First-principles data

Fe2PtPdNi2 in P4/mmm | PBEsol | electronic DOS in a window of about ±0.2 eV centered on the Fermi energy 1.086 states/eV per atom | spin polarization around the Fermi energy -58.82 % | GH 89.55 GPa | isotropic Young's modulus in the Voigt–Reuss–Hill (VRH) scheme 236.4 GPa | C11 381.2 GPa | C12 102.5 GPa
FeTeO3F in P2_1/c | r²SCAN+rVV10 (remark: not the ground state) | max. atomic spin moment ms 4.058 μB
Pt3Cu5 in Cmmm, neutral Pt vacancy (next to 10 Cu and 2 Pt), 32-atom cell | HSE06 | electronic DOS in a window of about ±0.4 eV centered on the Fermi energy 0.345 states/eV per atom
VW2B2 in P4/mbm, Hf_{V}, substitution level 1/6 | HSE06 | substitution energy 1.84 eV
Ga8NP7 in R3 | HSE06 | computed widest DOS gap near the Fermi level EF 0.505 eV | computed HOMO-LUMO gap 0.505 eV
gold in Fm-3m, Ge_{Au}, substitution level 1/27 | OFR2 (remark: doubtful: it includes the strain energy of another functional's geometry) | substitution energy 0.30 eV
Bi2InS4Cl (010) in C2/m, 5.8 Å thick film | r2SCAN | E_vac − E_VBM 5.77 eV
ScRu3Sn2 in P-3m1, (10-10) surface, 3.9 Å film | r2SCAN | computed Eg 0.00 eV
SrYBS4 in No. 11, Zn substituting for B, 1-in-4 replacement | r2SCAN | substitution energy 0.67 eV
MgHg3Te4 in I-42m, Sb substituting for Te, 1 in 16 | SOGGA11 | computed widest DOS gap near the Fermi level EF 0.675 eV | computed HOMO-LUMO gap 0.000 eV
Mg3Nb6O11 in P-3m1, Ge_{Mg} (6-fold site), substitution level 1/6 | PBEsol | substitution energy 4.35 eV
Fe2NiB2 in P4/mbm, Li substituting for Ni, 1 in 8 | r2SCAN (remark: doubtful: it includes the strain energy of another functional's geometry) | substitution energy 0.84 eV
strontium nitride fluoride (001) in Fd-3m, 10.6 Å thick film | HSE06 | E_vac − E_VBM 2.91 eV
WTiMo2S8 in Pmm2, Sb_{Mo} (site 2 of 2), substitution level 1/4 | optB88-vdW (remark: doubtful: it includes the strain energy of another functional's geometry) | substitution energy 4.52 eV
ordered In0.5Al0.25Ga0.25Ag3 in I4/mmm | TPSS | formation energy -0.05 eV per atom
YTiCu3Pd3 in Pm | SevenNet-l3i5 (machine-learned potential) | bulk modulus 121 GPa
CaMgIn in Pnma | MACE-MPA-0 (machine-learned potential) | lowest zone-centre optic mode frequency (negative when imaginary) 47.32 cm-1
Pd5CuSn2 in Pbam, neutral V_{Pd} (site 1 of 3), calculated in a cell of 32 atoms | LDA | electronic DOS in a window of about ±0.4 eV centered on the Fermi energy 0.379 states/eV per atom
Fe3Co2Ga3 in R3m, neutral Co-on-Fe antisite (next to 6 Co, 1 Fe and 7 Ga), 48-atom cell | r2SCAN (remark: doubtful) | electronic DOS in a window of about ±0.4 eV centered on the Fermi energy 0.693 states/eV per atom | spin polarization around the Fermi energy -1.92 % | net μ_spin per cell 1.317 μB | max. atomic spin moment ms 2.963 μB
LaCu2F6 (110) in C2/m, 14.7 Å thick film | PBEsol | γ_surf 0.29 J/m²
HfMoSi4 (110) in P4/mmm, 6.8 Å thick film | r2SCAN | electronic DOS in a window of about ±0.2 eV centered on the Fermi energy 0.601 states/eV per atom
1T-VS2 in P-3m1, Sb substituting for V, 1 in 9 | rVV10 | substitution energy 2.57 eV
PdP2S6 in C2 | r2SCAN (remark: doubtful: it includes the strain energy of another functional's geometry) | formation energy -0.26 eV per atom
CuHfNS in R-3m, O_{S}, substitution level 1/8 | HSE06 | computed widest DOS gap near the Fermi level EF 1.808 eV | computed HOMO-LUMO gap 1.808 eV
BaPbVO4 in Cmcm | PBEsol | formation energy -2.22 eV per atom
UNI in P4/nmm, freestanding sheet, number of layers: 1 | HISS | max. atomic spin moment ms 1.636 μB
K2MnHgCl6 (110) in P-1, 10.8 Å thick film | r2SCAN (remark: not the ground state) | E_vac − E_VBM 6.42 eV
SrY2Ni4Ga2 (110) in C2/m, 7.6 Å thick film | PBEsol | computed Eg 0.00 eV
ordered Ta0.5Nb0.5W7 in Cmmm, neutral V_{W} (site 3 of 6), 32 atoms per supercell, pure elements as reference | PET-OMAD-S (machine-learned potential) | formation energy 3.38 eV
ordered Hf0.5Ti0.5Rh3 in P4/mmm, neutral V_{Hf}, 32 atoms per supercell, pure elements as reference | PET-MAD-S 1.6 (machine-learned potential) | formation energy 5.71 eV
LaRhPdSi2 (100) in I-4m2, 8.3 Å thick film | r²SCAN+SOC | workfunction 4.00 eV
ScPd2Ga (11-20) in P6_3/mmc, 10.6 Å thick film | r²SCAN+D3(BJ) | electronic DOS in a window of about ±0.2 eV centered on the Fermi energy 0.566 states/eV per atom